First-principles data

With HISS, we obtain for an O vacancy near the interface in HfO₂/SiO₂/Si(001) (2.7 Å into the amorphous HfO2 from interface 2, the first interface of SiO2 with HfO2, at a site bonded to 3 Hf, Fermi level at the VBM of Si, against O2 molecules) (remark: one site in one model; not checked against measurements) a formation energy (charge +1) of 6.06 eV and a formation energy (charge 0) of 7.01 eV.
Calculations on an O vacancy near the interface of m-HfO₂(001) on a-SiO₂ (0.2 Å into the monoclinic HfO2 from interface 1, at a site bonded to 2 Hf + 1 Si, Fermi level at the VBM of monoclinic HfO2, against O2 molecules) with DFT (r2SCAN) (remark: one site in one model; a lower electronic state wasn't relaxed; not checked against measurements) yield a formation energy (charge -2) of 15.05 eV.
Calculations on CF₃CO on O-precovered Rh(111) (6.0 O/nm²) (surface cell area 1.01 nm²) with rev-vdW-DF2 (remark: this method missed its lab check on clean surfaces) yield a formation energy (against H2O(g), CH4(g), HF(g) and H2(g)) of 3.96 eV and a change in adsorption energy from the clean surface (positive if weaker) of 0.33 eV.
With r2SCAN+rVV10//rev-vdW-DF2, we obtain for BO on Al/Rh-terminated RhAl(110) (remark: the same calculation in rev-vdW-DF2 missed its lab check) a formation energy (against BH3(g), H2O(g) and H2(g)) of -2.12 eV.
With hybrid DFT (HSE06), we obtain for self-trapped holes (peroxide, charge state +2) in amorphous In-Ga-O (In:Ga = 1:2) (on atoms within a few Å of an O site at the top of the valence band, originally bonded to Ga at 1.81 Å, Ga at 1.86 Å, Fermi level at the conduction band minimum, against the perfect film) (remark: a learned potential made the glass; not checked against measurements, and a related check on crystals missed; one site in one model) a formation energy (charge +2) of 3.70 eV.
Calculations on NHN adsorbed on the Mo(321) surface with r2SCAN+rVV10//rev-vdW-DF2 (remark: the same calculation in rev-vdW-DF2 missed its lab check) yield a formation energy (against NH3(g) and H2(g)) of 0.12 eV.
Calculations on CCHCHCCC adsorbed on the Ru(101̄1) surface with RPBE//rev-vdW-DF2 (remark: the same calculation in rev-vdW-DF2 missed its lab check) yield a formation energy (against CH4(g) and H2(g)) of 7.36 eV.
With HISS, we obtain for an O vacancy near the interface in Hf₀.₅Zr₀.₅O₂/SiO₂/Si(001) (4.7 Å into the amorphous Hf0.5Zr0.5O2 from interface 3, the second interface of SiO2 with Hf0.5Zr0.5O2, at a site bonded to 2 Hf + 1 Zr, Fermi level at the VBM of Si, against O2 molecules) (remark: one site in one model; includes a wider rearrangement of the stack; not converged with the cell's size; not checked against measurements) a formation energy (charge +1) of 5.90 eV.
With optB88-vdW//rev-vdW-DF2, we obtain for N atom adsorbed on Ir(111) at a CH precoverage of 7.8 nm⁻² (surface cell area 1.03 nm²) (remark: the same calculation in rev-vdW-DF2 missed its lab check on clean surfaces) a formation energy (against NH3(g) and H2(g)) of 1.21 eV and a change in adsorption energy from the clean surface (positive if weaker) of 0.70 eV.
Calculations on N on O's site in amorphous In-Ga oxide (In:Ga = 3:1) (at an O site originally bonded to Ga at 1.82 Å, In at 2.23 Å, In at 2.24 Å, Fermi level at the conduction band minimum, against ½N2 and ½O2) with DFT (r2SCAN) (remark: a learned potential made the glass; not checked against measurements, and a related check on crystals missed; one site in one model) yield a formation energy (charge +1) of 4.84 eV and a formation energy (charge -1) of 4.09 eV.
Calculations on H interstitial defect in amorphous InGaZnO₄, cooling rate = 3 K/ps (mean over 5 sites with 1 In + 1 Zn around the site, Fermi level at the conduction band minimum, against ½H2) with hybrid DFT (HSE06) (remark: a learned potential made the glass; not checked against measurements) yield a formation energy (charge -1, counting only the hydride at -1) of 1.14 eV.
With optB88-vdW//rev-vdW-DF2, we obtain for Ta(NH2)Cp2 adsorbed on N-terminated ε-TaN(10-11) (remark: the same calculation in rev-vdW-DF2 missed its lab check) a formation energy (against Ta(s), CH4(g), NH3(g) and H2(g)) of 6.84 eV.
With r2SCAN+rVV10//rev-vdW-DF2, we obtain for NH₂ adsorbed on the Ni(111) surface (remark: the same calculation in rev-vdW-DF2 missed its lab check) a formation energy (against NH3(g) and H2(g)) of -0.50 eV.
With optB88-vdW//rev-vdW-DF2, we obtain for c-[CH(SiCl)CHCHCHCH] adsorbed on MnP-structured RhSi(011) with Si termination (axis order b < a < c) (remark: the same calculation in rev-vdW-DF2 missed its lab check) a formation energy (against HCl(g), SiH4(g), CH4(g) and H2(g)) of 2.98 eV.
Calculations on BN adspecies on the Si termination of tetragonal MoSi₂(112) with optB88-vdW//rev-vdW-DF2 (remark: the same calculation in rev-vdW-DF2 missed its lab check) yield a formation energy (against BH3(g), NH3(g) and H2(g)) of -0.54 eV.
With hybrid DFT (HSE06), we obtain for near-interfacial V_O in an amorphous SiO₂/InGaZnO₄ bilayer, both layers amorphous (1.6 Å deep in a-SiO₂ from interface 1, bonded to 2 Si and 1 Zn, for EF at the valence band edge of a-InGaZnO₄ and O₂ molecules as the reservoir) (remark: one site in one model; a nearby site is lower; a lower state of another sort isn't counted; not checked against measurements) a formation energy (charge +1) of 4.36 eV.
With r2SCAN+rVV10//rev-vdW-DF2, we obtain for CH₃O on Co/Si-terminated CoSi₂(110) (remark: the same calculation in rev-vdW-DF2 missed its lab check) a formation energy (against CH4(g), H2O(g) and H2(g)) of -0.16 eV.
With optB88-vdW//rev-vdW-DF2, we obtain for CH₃C(C)OH adsorbed on the Cu(111) surface (remark: the same calculation in rev-vdW-DF2 missed its lab check) a formation energy (against CH4(g), H2O(g) and H2(g)) of 3.83 eV.
Calculations on Ti(N(CH3)2)2 adsorbed on Si-terminated C54-TiSi2(111) with r2SCAN+rVV10//rev-vdW-DF2 (remark: the same calculation in rev-vdW-DF2 missed its lab check) yield a formation energy (against Ti(s), CH4(g), NH3(g) and H2(g)) of 1.65 eV.
With DD-PBE0, we obtain for interstitial O in amorphous In-Ga-Zn-O with an In:Ga:Zn atomic ratio of 1:3:2 (at a site where it rests at charge 0 as a peroxide ion, with O bonded to Ga at 1.87 Å, Zn at 2.05 Å, and O bonded to Zn at 2.07 Å, In at 2.14 Å, Fermi level at the conduction band minimum, against ½O2) (remark: a learned potential made the glass; not checked against measurements, and a related check on crystals missed; a single hole may be bound too weakly; one site in one model; a lower form of another sort isn't counted) a formation energy (charge -1) of 0.03 eV.
Calculations on Co(CO)₂(NO) adsorbed on the Co(0001) surface with rev-vdW-DF2 (remark: this method missed its lab check; some starts fell apart, so it may be short-lived) yield a formation energy (against Co(s), CH4(g), H2O(g), NH3(g) and H2(g)) of 4.65 eV.
Calculations on N on O's site in amorphous In-Ga-Zn oxide (In:Ga:Zn = 2:1:2) (at an O site originally bonded to Zn at 2.01 Å, In at 2.08 Å, In at 2.19 Å, In at 2.24 Å, Fermi level at the conduction band minimum, against ½N2 and ½O2) with HISS (remark: a learned potential made the glass; not checked against measurements, and a related check on crystals missed; a single hole may be bound too weakly; one site in one model) yield a formation energy (charge 0) of 4.93 eV.
With HISS, we obtain for F_i in a-In-Zn-O (In:Zn = 1:2) (at a site where it rests at charge -1 as a fluoride ion, with F bonded to Zn at 2.19 Å, In at 2.29 Å, Zn at 2.37 Å, In at 2.50 Å, In at 2.56 Å, Fermi level at the conduction band minimum, against ½F2) (remark: a learned potential made the glass; not checked against measurements; one site in one model) a formation energy (charge -1) of -3.39 eV.
With r2SCAN+rVV10//rev-vdW-DF2, we obtain for Mo(NH3)F2 adsorbed on Mo/N-terminated β-Mo2N(001) (remark: the same calculation in rev-vdW-DF2 missed its lab check) a formation energy (against Mo(s), HF(g), NH3(g) and H2(g)) of -3.49 eV.
With hybrid DFT (HSE06), we obtain for the nitrogen-on-oxygen substitutional defect in Ga₂O₃ (amorphous) (for EF at the conduction band minimum and ½N₂ and ½O₂ reservoirs, at the oxygen site formerly bound to gallium at 1.85, 1.85 and 1.96 Å) (remark: a learned potential made the glass; not checked against measurements, and a related check on crystals missed; a single hole may be bound too weakly; one site in one model) a formation energy (charge 0) of 5.04 eV.
Calculations on interstitial F in amorphous In-Ga-Zn-O with an In:Ga:Zn atomic ratio of 2:2:1 (site occupied as fluoride at defect charge -1, F lying 2.05 Å from one Zn and 2.25 and 2.30 Å from two In cations, electron chemical potential at the CBM, ½F₂ reference state) with DFT (r2SCAN) (remark: a learned potential made the glass; not checked against measurements; one site in one model) yield a formation energy (charge -1) of -3.92 eV.
With DD-PBE0, we obtain for an H2O impurity (one molecule, intact or as two OH) in amorphous 1:4:1 In-Ga-Zn oxide (at a site beside a void where it rests at charge 0 as two hydroxyls, with O bonded to Ga at 1.84 Å, Zn at 2.09 Å, and O bonded to In at 2.21 Å, In at 2.26 Å, In at 2.44 Å, Fermi level at the conduction band minimum, against water vapour) (remark: a learned potential made the glass; not checked against measurements, and a related check on crystals missed; without dispersion; one site in one model) a formation energy (charge 0) of -1.00 eV.
Calculations on SiH₃SiH₂ adsorbate on Mo₃Si(110), Si-terminated with optB88-vdW//rev-vdW-DF2 (remark: the same calculation in rev-vdW-DF2 missed its lab check; an adsorbate has partly split) yield a formation energy (against SiH4(g) and H2(g)) of -1.66 eV.
With optB88-vdW//rev-vdW-DF2, we obtain for the AlH(acetylacetonato) adsorbate on Al/Co-terminated CoAl(110) (acac: acetylacetonate) (remark: the same calculation in rev-vdW-DF2 missed its lab check) a formation energy (against Al(s), CH4(g), H2O(g) and H2(g)) of 1.13 eV.
With optB88-vdW//rev-vdW-DF2, we obtain for SiFCH₃ on Ni/Si-terminated NiSi(111) (remark: the same calculation in rev-vdW-DF2 missed its lab check) a formation energy (against CH4(g), SiH4(g), HF(g) and H2(g)) of -1.85 eV.
Calculations on CH₂CH adsorbed on the W(110) surface with RPBE//rev-vdW-DF2 (remark: the same calculation in rev-vdW-DF2 missed its lab check) yield a formation energy (against CH4(g) and H2(g)) of 1.38 eV.
Calculations on CH3NCH adsorbed on Al-terminated RuAl(100) with RPBE//rev-vdW-DF2 (remark: the same calculation in rev-vdW-DF2 missed its lab check) yield a formation energy (against CH4(g), NH3(g) and H2(g)) of 2.56 eV.